Calculated properties

[HISS] Ni4NbHf2Ge4 [Immm]: DOS near EF (about ±0.4 eV) = 0.304 states/eV per atom